Calculated properties

alpha-cristobalite SiO2 (101) surface carrying 4.9 × 10¹⁴ single silanols/cm², band of the Si-O stretch of OH bonded to Si (the higher in wavenumber of 2 such; one mode per cell) at the reacting site after the step O-Hf(C5H5)2Cl* + H2O → O-Hf(C5H5)2(OH)* + HCl (earlier: HfCp2Cl2 binds at O-H and loses Cl as HCl), 1.6 nm² cell; r2SCAN+rVV10 (remark: not checked against measurements; the product may have lower forms); IR intensity per cell with the field normal to the surface: 61 km/mol